Calculated properties

With r²SCAN+D3(BJ)-ATM, we obtain for Sc3Zn4Si2 (10-10) [P-62m, no. 189] (slab thickness = 22.2 Å) an electron work function of 3.38 eV.
With PET-OMat-S (machine-learned potential), we obtain for a neutral Te vacancy (site 2 of 5) in ordered PdTe1.25S0.75 [P3m1, no. 156] (36-atom supercell, elemental reference states) (remark: doubtful: it includes the strain energy of another functional's geometry) a defect formation energy of 0.73 eV.
With r²SCAN+rVV10, we obtain for a neutral Ge vacancy (site 1 of 4) in Y4Ge7 [P21] (44-atom cell, Y-rich) (remark: doubtful: it includes the strain energy of another functional's geometry) a defect formation energy of -1.10 eV.
With HSE06, we obtain for ordered Ga0.2Al0.8N (100) [I-4, no. 82] (slab thickness = 10.4 Å) an electron affinity χ of 4.61 eV.
Calculations on Zr3TiPd12 [P-3m1] with r2SCAN yield a calculated bandgap of 0.00 eV.
With PBEsol, we obtain for Mn substituting for Ni (site 3 of 7) in IrNi7GeSi7 [Pm] (7.14% Mn) a density of electronic states g(E) within roughly 0.4 eV on either side of the Fermi level of 0.316 states/eV per atom, a spin polarization ratio near the Fermi energy of -7.01 %, a total spin magnetic moment of the cell of 0.597 Bohr magnetons and a largest local magnetic moment (spin contribution) of 0.617 Bohr magnetons.
With r2SCAN, we obtain for a neutral Ni vacancy (site 4 of 5) in MoNi14Ge [P4/mmm, no. 123] (supercell size: 32 atoms) a density of electronic states g(E) within roughly 0.4 eV on either side of the Fermi level of 0.980 states/eV per atom, a spin polarization ratio near the Fermi energy of -46.77 %, a total spin magnetic moment of the cell of 11.29 Bohr magnetons and a largest local magnetic moment (spin contribution) of 0.900 Bohr magnetons.
Calculations on CaHf3N4 [P63/mmc] with PBEsol yield an E_f of -1.79 eV per atom.
With PBEsol+DMFT, we obtain for Mn6CoPt [P4/mmm] a largest long-lived d-shell local moment in the paramagnetic state of 1.961 Bohr magnetons and a maximum equal-time d-shell moment of 2.727 Bohr magnetons.
Calculations on KLi2Sb [Pmmn] with HSE06 yield a calculated bandgap of 1.47 eV.
Calculations on RhCo5Ni2 (100) [Pmmn, no. 59] (slab thickness = 8.1 Å) with PBEsol yield an electron work function of 5.15 eV.
Calculations on HgZn4SSe4 [F222, no. 22] with r2SCAN yield a lowest photon energy hν with α ≥ 10 μm⁻¹ of 2.331 eV, a R at 589 nm of 23.77 %, a refractive index at a wavelength of 589 nm of 2.869, an optical constant k at λ = 589 nm of 0.295, a refractive index at a wavelength of 193 nm of 2.080 and an optical constant k at λ = 193 nm of 2.096.
With SOGGA, we obtain for YbVO4 [I41/amd] (remark: 4f levels left out; 4f moments left out) a largest local magnetic moment (spin contribution) of 0.000 Bohr magnetons.
Calculations on the (001) surface of Ca2MgO3 [Immm] (14.6 Å film) with PBEsol yield an electron affinity χ of 1.20 eV.
With r2SCAN, we obtain for Zr3N2 (11-20) [R3m, no. 160] (slab thickness = 9.6 Å) a surface energy of 2.20 J/m^2.
With rVV10, we obtain for HCuTlSeO5 [P21/m, no. 11] (remark: not the ground state) a lattice parameter a of 4.597 Å, a length of lattice vector b of 5.979 Å and a unit-cell edge length c of 9.100 Å.
With PBEsol, we obtain for the (0001) surface of D019 TiCo3 [P63/mmc] (8.2 Å film) a net spin moment of 0.75 μ_B/atom.
Calculations on the (110) surface of CaYRh2 [P4/mmm] (7.1 Å film) with HSE06 yield a calculated bandgap of 0.00 eV.
Calculations on CaY2O4 [Fd-3m, no. 227] with DD-r²SCANH yield a calculated bandgap of 6.97 eV.
Calculations on a 2D sheet of BiSb5SeTe8 [Cm, no. 8] (1 monolayer) with mBEEF (remark: doubtful) yield an ionization potential of 5.25 eV.
With HSE12, we obtain for a neutral Te vacancy (6-fold site) in a sheet of Bi2Sb2S3Te3 (supercell size: 20 atoms) an ionization potential of 4.87 eV.
Calculations on a slab model of the (100) surface of CrRh3 (about 8 Å thick, with platinum in place of the outermost chromium) with LDA yield an electron work function of 5.39 eV.
With HSE06, we obtain for Cl substituting for O in Sr3AlO [Pm-3m] (1 in 8) a density of electronic states g(E) within roughly 0.4 eV on either side of the Fermi level of 0.514 states/eV per atom.
Calculations on a neutral N vacancy in B1 scandium nitride (supercell size: 32 atoms) with LAK yield a density of electronic states g(E) within roughly 0.4 eV on either side of the Fermi level of 0.100 states/eV per atom.
Calculations on AuCuSn2 (10-10) [P-3m1, no. 164] (slab thickness = 7.3 Å) with HSE06 (remark: doubtful: it includes the strain energy of another functional's geometry) yield a surface energy of 0.73 J/m^2.
Calculations on C substituting for O (site 3 of 4) in Ba2LaCu3O7 [P4mm] (1 in 28) with r2SCAN yield a lattice parameter a of 3.949 Å, a unit-cell edge length c of 11.57 Å, an average distance from the dopant site to its 2 nearest neighbors of 1.874 Å and a relative change in volume per atom of 0.951 %.
Calculations on In5Ge (010) [Cmmm, no. 65] (slab thickness = 8.2 Å) with r2SCAN yield an electron work function of 3.95 eV.
With r²SCAN+SOC, we obtain for Sc5MoN6 (010) [C2/m, no. 12] (slab thickness = 9.3 Å) an electron work function of 2.47 eV.
Calculations on a neutral Bi vacancy (site 1 of 2) in Bi2Sb4SeTe8 [P3m1, no. 156] (45-atom supercell, elemental reference states) with MACE-MPA-0+D3(BJ) (machine-learned potential) yield a defect formation energy of 1.70 eV.
Calculations on a neutral interstitial C atom in In9Sn2Bi [P4/mmm, no. 123] (supercell size: 24 atoms) with HSE06 (remark: doubtful: the cells may differ in a second way, such as a distortion that only some of them made, so their differences needn't come from the stated change) yield a density of electronic states g(E) within roughly 0.4 eV on either side of the Fermi level of 0.417 states/eV per atom.
Calculations on a neutral Al vacancy (next to 8 Al, 3 Ti and 1 W) in TiNbWAl9 [Cm, no. 8] (supercell size: 36 atoms) with r2SCAN yield a density of electronic states g(E) within roughly 0.4 eV on either side of the Fermi level of 0.291 states/eV per atom.
With SG4, we obtain for Sb on the Sn site in NbMoSn4 [I4/mcm, no. 140] (site fraction 1/16) (remark: doubtful: it includes the strain energy of another functional's geometry) a ΔE_sub of -0.09 eV.